DFT results

HSE06 on r²SCAN geometries run on amorphous InGaZnO4 of low density (4.75 g/cm³), Ga atom (bonded to 3 O; to 4 O without the defect; 2.47 Å from the defect) at an O vacancy (charge +2; the missing O was bonded to 1 Ga and 2 Zn; nearest metals Ga at 2.5 Å, Zn at 2.8 Å, Zn at 2.9 Å, In at 3.0 Å and Ga at 3.7 Å) (remark: such values missed their lab check; a learned potential made the glass) finished: ⁷¹Ga quadrupole coupling C_Q (eQV_zz/h) = 59.5 MHz